| crystal | case | functional | remark | combined formation (lowest) and long-range migration energy, E_f + Eb, in the +1 charge state [eV] |
|---|---|---|---|---|
| interstitial H in a-InGaZnO4 cooled at a rate of 3 K ps⁻¹ | 168-atom model no. 3, EF = E_CBM, chemical potential from ½H2 | HSE06 (relaxed in HSE06) | a learned potential made the glass; the activation energy is too high, to judge by measurements | 0.37 |
| interstitial H in amorphous In-Ga-Zn oxide (In:Ga:Zn = 4:2:3) | 168-atom sample no. 4, Fermi level at the conduction band minimum, against ½H2 | r2SCAN | a learned potential made the glass; the activation energy is too high, to judge by measurements | 0.03 |